First-principles data

r²SCAN predicts that tetragonal InZn2Rh4V [P4/mmm, #123] has an average Bader volume of V of 9.3 Å3, an average Bader volume of Rh of 16.9 Å3, an average Bader volume of Zn of 10.9 Å3 and an average Bader volume of In of 14.0 Å3. r²SCAN gives cubic Pt3BaGe3 [Pm-3n, #223] a formation energy per atom of -0.64 eV atom⁻¹.